Calculated properties

HfPbS$_{3}$ (Pnma) was studied in r2SCAN+rVV10, where its theoretical density equals 6.82 g/cm³, its energy relative to competing phases equals -17 meV/atom and its E$_{coh}$ equals 5.17 eV per atom. As measured, HfPbS3 (Pnma) has a density of 6.84 g/cm³ (orthorhombic, X-ray density).
Within DFT (r2SCAN), Zr$_{2}$NiN$_{2}$ (I4/mmm) is found to have a theoretical density of 7.40 g/cm³, an energy relative to competing phases of 3 meV/atom, an E$_{coh}$ of 6.67 eV per atom and a DOS at E$_{F}$ of 0.38 per eV per atom.
Within r2SCAN+rVV10, BiZnK (P$\bar{6}$m2) is found to have a theoretical density of 5.25 g/cm³, an energy relative to competing phases of 14 meV/atom, an E$_{coh}$ of 2.06 eV per atom and a DOS at E$_{F}$ of 0.02 per eV per atom.
Ga3AlP4 (P-43m) was studied in r2SCAN+rVV10, where its theoretical density equals 3.71 g/cm³, its energy relative to competing phases equals 3 meV/atom and its E$_{coh}$ equals 3.95 eV per atom.